Computed values

PET-OMat-S (machine-learned potential) run on Cd4 Mg3 Se1 Te6 (Cm), -1% isotropic strain within the (001) plane finished: strain energy per atom = 1.024 meV atom⁻¹, average in-plane stress (tensile positive) = -0.476 GPa
rigid-ion Morse (force field) run on Ba2 O6 Sn1 Ti1 (P4/mmm), shear strain of +4.5% between the [100] and [001] directions finished: strain energy per atom = 9.478 meV atom⁻¹, shearing stress = 5.031 GPa
rigid-ion Morse (force field) run on O10 Sn3 Ti2 (Cmmm), shear strain of +3% between the [001] and [010] directions finished: strain energy per atom = 3.607 meV atom⁻¹, shearing stress = 3.398 GPa
LAK run on hexagonal diamond Si (P63/mmc), +1% isotropic strain within the (10-10) plane finished: strain energy per atom = 2.907 meV atom⁻¹, average in-plane stress (tensile positive) = 2.282 GPa